{"compound": "gaseous AlMe(NH2)", "system": "name: amido(methyl)aluminium", "method": "binary-encounter-Bethe (BEB) theory on G0W0 levels//ωB97X-D3(BJ)", "remark": "not checked against measurements", "Maxwellian electron-impact ionization rate coefficient at Te = 2 eV [m³/s]": 6.4e-16, "Maxwellian electron-impact ionization rate coefficient at Te = 3 eV [m³/s]": 3.7e-15, "Maxwellian electron-impact ionization rate coefficient at Te = 5 eV [m³/s]": 1.9e-14, "Maxwellian electron-impact ionization rate coefficient at Te = 10 eV [m³/s]": 8.1e-14}
{"compound": "gaseous Te(OEt)2", "system": "name: diethoxotellurium", "method": "binary-encounter-Bethe (BEB) theory on G0W0 levels//ωB97X-D3(BJ)", "remark": "not checked against measurements", "Maxwellian electron-impact ionization rate coefficient at Te = 2 eV [m³/s]": 8.1e-16, "Maxwellian electron-impact ionization rate coefficient at Te = 3 eV [m³/s]": 5.3e-15, "Maxwellian electron-impact ionization rate coefficient at Te = 5 eV [m³/s]": 3.1e-14, "Maxwellian electron-impact ionization rate coefficient at Te = 10 eV [m³/s]": 1.5e-13}
{"compound": "gaseous ReO2Cl", "system": "name: chlorodioxorhenium", "method": "binary-encounter-Bethe (BEB) theory on G0W0 levels//ωB97X-D3(BJ)", "remark": "not checked against measurements", "Maxwellian electron-impact ionization rate coefficient at Te = 2 eV [m³/s]": 1.9e-16, "Maxwellian electron-impact ionization rate coefficient at Te = 3 eV [m³/s]": 1.7e-15, "Maxwellian electron-impact ionization rate coefficient at Te = 5 eV [m³/s]": 1.2e-14, "Maxwellian electron-impact ionization rate coefficient at Te = 10 eV [m³/s]": 6.8e-14}
{"compound": "gaseous Fe(CO)", "system": "name: carbonyliron", "method": "binary-encounter-Bethe (BEB) theory on G0W0 levels//ωB97X-D3(BJ)", "remark": "not checked against measurements; a ground state's spin is unsure", "Maxwellian electron-impact ionization rate coefficient at Te = 2 eV [m³/s]": 1e-15, "Maxwellian electron-impact ionization rate coefficient at Te = 3 eV [m³/s]": 4.6e-15, "Maxwellian electron-impact ionization rate coefficient at Te = 5 eV [m³/s]": 1.8e-14, "Maxwellian electron-impact ionization rate coefficient at Te = 10 eV [m³/s]": 6.6e-14}
{"compound": "gaseous TiCl(OH)", "system": "name: chloro(hydroxo)titanium", "method": "binary-encounter-Bethe (BEB) theory on G0W0 levels//ωB97X-D3(BJ)", "remark": "not checked against measurements", "Maxwellian electron-impact ionization rate coefficient at Te = 2 eV [m³/s]": 4.1e-16, "Maxwellian electron-impact ionization rate coefficient at Te = 3 eV [m³/s]": 2.8e-15, "Maxwellian electron-impact ionization rate coefficient at Te = 5 eV [m³/s]": 1.6e-14, "Maxwellian electron-impact ionization rate coefficient at Te = 10 eV [m³/s]": 7.5e-14}
{"compound": "gaseous n-C4H10", "system": "name: butane", "method": "binary-encounter-Bethe (BEB) theory on Hartree-Fock orbitals with an ωB97M-V threshold", "remark": "not checked against measurements", "Maxwellian electron-impact ionization rate coefficient at Te = 2 eV [m³/s]": 1.3e-16, "Maxwellian electron-impact ionization rate coefficient at Te = 3 eV [m³/s]": 1.4e-15}
{"compound": "gaseous GeH3(NEtMe)", "system": "name: (ethylmethylamino)germane", "method": "binary-encounter-Bethe (BEB) theory on G0W0 levels//ωB97X-D3(BJ)", "remark": "not checked against measurements", "Maxwellian electron-impact ionization rate coefficient at Te = 2 eV [m³/s]": 4.3e-16, "Maxwellian electron-impact ionization rate coefficient at Te = 3 eV [m³/s]": 3.4e-15, "Maxwellian electron-impact ionization rate coefficient at Te = 5 eV [m³/s]": 2.2e-14, "Maxwellian electron-impact ionization rate coefficient at Te = 10 eV [m³/s]": 1.1e-13}
{"compound": "gaseous SiF2Br", "system": "name: bromodifluorosilyl radical", "method": "binary-encounter-Bethe (BEB) theory on G0W0 levels//ωB97X-D3(BJ)", "remark": "not checked against measurements", "Maxwellian electron-impact ionization rate coefficient at Te = 2 eV [m³/s]": 1.6e-16, "Maxwellian electron-impact ionization rate coefficient at Te = 3 eV [m³/s]": 1.4e-15, "Maxwellian electron-impact ionization rate coefficient at Te = 5 eV [m³/s]": 1e-14, "Maxwellian electron-impact ionization rate coefficient at Te = 10 eV [m³/s]": 5.5e-14}
{"compound": "gaseous P(OEt)", "system": "name: ethoxophosphorus", "method": "binary-encounter-Bethe (BEB) theory on G0W0 levels//ωB97X-D3(BJ)", "remark": "not checked against measurements", "Maxwellian electron-impact ionization rate coefficient at Te = 2 eV [m³/s]": 4.3e-16, "Maxwellian electron-impact ionization rate coefficient at Te = 3 eV [m³/s]": 2.8e-15, "Maxwellian electron-impact ionization rate coefficient at Te = 5 eV [m³/s]": 1.6e-14, "Maxwellian electron-impact ionization rate coefficient at Te = 10 eV [m³/s]": 7.9e-14}
{"compound": "gaseous AsH2Me", "system": "name: methylarsine", "method": "binary-encounter-Bethe (BEB) theory on G0W0 levels//ωB97X-D3(BJ)", "remark": "not checked against measurements", "Maxwellian electron-impact ionization rate coefficient at Te = 2 eV [m³/s]": 2.7e-16, "Maxwellian electron-impact ionization rate coefficient at Te = 3 eV [m³/s]": 2.1e-15, "Maxwellian electron-impact ionization rate coefficient at Te = 5 eV [m³/s]": 1.3e-14, "Maxwellian electron-impact ionization rate coefficient at Te = 10 eV [m³/s]": 6.5e-14}
{"compound": "gaseous GeH(OH)", "system": "name: hydrido(hydroxo)germanium", "method": "binary-encounter-Bethe (BEB) theory on G0W0 levels//ωB97X-D3(BJ)", "remark": "not checked against measurements", "Maxwellian electron-impact ionization rate coefficient at Te = 2 eV [m³/s]": 2.6e-16, "Maxwellian electron-impact ionization rate coefficient at Te = 3 eV [m³/s]": 1.8e-15, "Maxwellian electron-impact ionization rate coefficient at Te = 5 eV [m³/s]": 1e-14, "Maxwellian electron-impact ionization rate coefficient at Te = 10 eV [m³/s]": 4.8e-14}
{"compound": "gaseous TiCp2Me", "system": "name: bis(cyclopentadienyl)(methyl)titanium", "method": "binary-encounter-Bethe (BEB) theory on G0W0 levels//ωB97X-D3(BJ)", "remark": "not checked against measurements", "Maxwellian electron-impact ionization rate coefficient at Te = 2 eV [m³/s]": 1.6e-15, "Maxwellian electron-impact ionization rate coefficient at Te = 3 eV [m³/s]": 1e-14, "Maxwellian electron-impact ionization rate coefficient at Te = 5 eV [m³/s]": 5.4e-14, "Maxwellian electron-impact ionization rate coefficient at Te = 10 eV [m³/s]": 2.5e-13}
{"compound": "gaseous AlHMe", "system": "name: hydrido(methyl)aluminium", "method": "binary-encounter-Bethe (BEB) theory on G0W0 levels//ωB97X-D3(BJ)", "remark": "not checked against measurements", "Maxwellian electron-impact ionization rate coefficient at Te = 2 eV [m³/s]": 5.7e-16, "Maxwellian electron-impact ionization rate coefficient at Te = 3 eV [m³/s]": 3.3e-15, "Maxwellian electron-impact ionization rate coefficient at Te = 5 eV [m³/s]": 1.6e-14, "Maxwellian electron-impact ionization rate coefficient at Te = 10 eV [m³/s]": 6.7e-14}
{"compound": "gaseous SnBrI", "system": "name: bromoiodotin", "method": "binary-encounter-Bethe (BEB) theory on G0W0 levels//ωB97X-D3(BJ)", "remark": "not checked against measurements", "Maxwellian electron-impact ionization rate coefficient at Te = 2 eV [m³/s]": 8.6e-16, "Maxwellian electron-impact ionization rate coefficient at Te = 3 eV [m³/s]": 6.1e-15, "Maxwellian electron-impact ionization rate coefficient at Te = 5 eV [m³/s]": 3.3e-14, "Maxwellian electron-impact ionization rate coefficient at Te = 10 eV [m³/s]": 1.4e-13}
{"compound": "gaseous Y(iPr)Cl2", "system": "name: dichloro(isopropyl)yttrium", "method": "binary-encounter-Bethe (BEB) theory on Hartree-Fock orbitals with an ωB97M-V threshold", "remark": "not checked against measurements", "Maxwellian electron-impact ionization rate coefficient at Te = 2 eV [m³/s]": 5.5e-16, "Maxwellian electron-impact ionization rate coefficient at Te = 3 eV [m³/s]": 4.2e-15, "Maxwellian electron-impact ionization rate coefficient at Te = 5 eV [m³/s]": 2.6e-14, "Maxwellian electron-impact ionization rate coefficient at Te = 10 eV [m³/s]": 1.3e-13}
{"compound": "gaseous HfCl4(OH2)", "system": "name: aquatetrachlorohafnium", "method": "binary-encounter-Bethe (BEB) theory on G0W0 levels//ωB97X-D3(BJ)", "remark": "not checked against measurements", "Maxwellian electron-impact ionization rate coefficient at Te = 2 eV [m³/s]": 3.5e-16, "Maxwellian electron-impact ionization rate coefficient at Te = 3 eV [m³/s]": 3.5e-15, "Maxwellian electron-impact ionization rate coefficient at Te = 5 eV [m³/s]": 2.6e-14, "Maxwellian electron-impact ionization rate coefficient at Te = 10 eV [m³/s]": 1.4e-13}
{"compound": "gaseous ScCl2I", "system": "name: dichloroiodoscandium", "method": "binary-encounter-Bethe (BEB) theory on G0W0 levels//ωB97X-D3(BJ)", "remark": "not checked against measurements", "Maxwellian electron-impact ionization rate coefficient at Te = 2 eV [m³/s]": 5e-16, "Maxwellian electron-impact ionization rate coefficient at Te = 3 eV [m³/s]": 4.2e-15, "Maxwellian electron-impact ionization rate coefficient at Te = 5 eV [m³/s]": 2.6e-14, "Maxwellian electron-impact ionization rate coefficient at Te = 10 eV [m³/s]": 1.3e-13}